First-principles data

crystal & symmetry & case & theory & remark & result \\
\hline
monoclinic HfO$_{2}$ & P2$_{1}$/c & C in an interstitial position ($\mathrm{C_{i}}$), in its lowest form at each charge & DD-r2SCAN & not checked against measurements & (+/2+) double donor level above the valence band 3.90 eV; rate of change with pressure of E$_{T}$ − E$_{V}$ for the (+2/+1) level -7 meV/GPa; d(E$_{C}$ − E$_{T}$)/dp, +2/+1 level 15 meV/GPa \\
2H-WSe$_{2}$ & P6$_{3}$/mmc & substitutional K impurity at the W site (KW) & r2SCAN+rVV10 with HSE06 band edges & not converged with the cell's size & (−/0) acceptor level above the valence band 0.51 eV; (−/0) acceptor level below the conduction band 0.99 eV \\
β-Si3N4 & P63/m & interstitial N, in its lowest form at each charge & r2SCAN & not checked against measurements & (0/+) donor level above the valence band 0.58 eV; rate of change with pressure of E$_{T}$ − E$_{V}$ for the (+1/0) level -2 meV/GPa; d(E$_{C}$ − E$_{T}$)/dp, +1/0 level 16 meV/GPa \\
Al adatom on a freestanding 2H-MoS$_{2}$ monolayer & - & - & r2SCAN+rVV10 + spin-orbit coupling & depends on the cell's size; a carrier spreads over the cell; such values missed their lab check & (0/+) donor level above the valence band 1.30 eV; (0/+) donor level below the conduction band 0.43 eV; ε(+1/0) vs. vacuum -4.83 eV \\
4H-SiC & - & Ag in an interstitial position ($\mathrm{Ag_{i}}$) & r2SCAN with HSE06 band edges & a lower state may be missing; less sure for a partly filled d or f shell; the host's gap may be too narrow & (+/2+) double donor level above the valence band 0.58 eV; (+/2+) double donor level below the conduction band 2.55 eV \\
ZrHfO$_{4}$ & P2$_{1}$ & substitutional Ti impurity at the Hf site (TiHf), an ordered alloy & DD-RSH-CAM & less sure for a partly filled d or f shell; the carriers may be the host's own; a charge may not be stable; this method missed its lab check & (0/2+) transition level above the valence band 1.69 eV; (0/2+) transition level below the conduction band 5.05 eV \\